Within MACE-MPA-0 (machine-learned potential), In4SbPBi2 (space group I-4) (+3% biaxial strain in the (001) plane) is found to have a lowest optical phonon at the zone centre (negative if imaginary) of 35.14 cm⁻¹.
CuNiSb2 (space group P-3m1, #164) was studied in DFT (r2SCAN), where its phonon-limited resistivity at 300 K equals 9.2 μΩ cm.
Within PBEsol+DMFT, Co2AgAl2 (space group C2/m) is found to have a largest lasting moment of a d shell in the paramagnet of 0.655 μB, a largest instantaneous moment of a d shell of 1.527 μB and a mass enhancement of the quasiparticles of 2.047.
Pb3Sn2S2Se3 (space group R3m) (-1.5% biaxial strain in the (11-20) plane) was studied in DFT (PBEsol), where its energy relative to the unstrained cell equals 4.075 meV/atom and its mean in-plane stress, positive in tension equals -1.679 GPa.